Calculated properties

- a-In-Ga-O (In:Ga = 2:1) containing an O_i defect, at a site where it relaxes in charge state 0 to a peroxide ion, with O–In bonds of 2.10 and 2.12 Å on one O and 2.27 and 2.33 Å on the other: HSE06 (relaxed in HSE06) (remark: a learned potential made the glass; not checked against measurements, and a related check on crystals missed; one site in one model) effective correlation energy U -0.97 eV